DFT results

We ran PET-OMat-S+D3(BJ) (machine-learned potential) on W2Se3Te (P-3m1) (P-3m1 order with 5% unlike pairs) and found that its total energy with respect to the P-3m1 configuration with 20% unlike-atom pairs is 0.884 meV per atom. We ran WC on W2SSe3 (No. 164) (ordered P-3m1 structure with 5% unlike-atom pairs) (remark: doubtful: it includes the strain energy of another functional's geometry) and found that its total energy with respect to the P-3m1 configuration with 20% unlike-atom pairs is 0.090 meV per atom.